First-principles data

According to PET-OMAD-S (machine-learned potential), ordered Ba₀.₂Ca₀.₈Se (space group C2/m) has a V/N of 27.2 Å^3/atom. According to r2SCAN meta-GGA, Sr2BaCd3Pb2Te8 (space group C2/m) has a V/N of 34.3 Å^3/atom. According to r2SCAN meta-GGA, AgAlClBr₃ (space group P1) has a V/N of 31.8 Å^3/atom. According to MACE-MPA-0+D3(BJ) (machine-learned potential), ordered Mg₀.₅Cd₀.₅Te (space group Cm) has a V/N of 34.1 Å^3/atom. At the PET-MAD-S 1.6 (machine-learned potential) level, Cd₄ZnSSe₄ (space group R3m) shows a V/N of 26.9 Å^3/atom. According to DFT (PBEsol), SrPdGa2 (space group R-3m) has a V/N of 22.1 Å^3/atom. At the BEEF-vdW level, LuNi₄Cd (space group F4̄3m) shows a V/N of 14.5 Å^3/atom. According to DFT (PBEsol), Co2Rh3PtNi2 (space group Cm) has a V/N of 12.3 Å^3/atom.